Calculated properties

Pt₂MnSe₆, two-dimensional (2D) nanosheet / r2SCAN+rVV10 / ionization potential 5.68 eV